With DFT (PBEsol), we obtain for HfTiNbGe (P4mm) an elastic constant C13 of 103.6 GPa, an elastic constant C33 of 225.6 GPa, an elastic constant C44 of 74.30 GPa, a Poisson's ratio (Hill average) of 0.334, a longitudinal speed of sound in a polycrystal of 4.743 km/s and a transverse speed of sound in a polycrystal of 2.366 km/s. Calculations on RuCuAl6 (Fm-3m) with TM yield a volume of 14 Å³/atom. Calculations on CdSnGeZnO4 (Pm) (+3% shear strain between [010] and [001]) with DFT (PBEsol) (remark: doubtful) yield a static permittivity of 23. With DFT (PBEsol), we obtain for As3 Ga1 In3 P1 (#160) an energy of formation of -0.2 eV/atom. With HSE03, we obtain for As2 B1 Ga1 (#156) (under biaxial strain of +2.4% in the (0001) plane) a theoretical smallest direct gap of 0.475 eV. With BLYP, we obtain for Au1 Pt3 Zn2 (#123) a density of states within about 0.4 eV of the Fermi level of 0.316 states/eV per atom. Calculations on C1 Hf2 N2 Ta2 (#44) with r2SCAN meta-GGA (remark: without LO-TO splitting) yield a top optical phonon of 629 cm-1. Calculations on Ga1 Gd1 Ir3 Y1 (#160) (under 4 GPa pressure) with r2SCAN meta-GGA yield a lowest optical phonon at the zone centre (negative if imaginary) of 57.20 cm⁻¹.